GGA-PBEsol predicts that off-center H on Si's site in NiSi (space group Pnma) (remark: not checked against measurements) has a formation energy relative to that of H's most stable site (extreme Ni-rich limit, where a native defect costs no energy) of 0.00 eV, a formation energy relative to that of H's most stable site (extreme Si-rich limit, where a native defect costs no energy) of 1.75 eV and a formation energy relative to that of H's most stable site (chemical potentials midway between their two extremes) of 0.53 eV.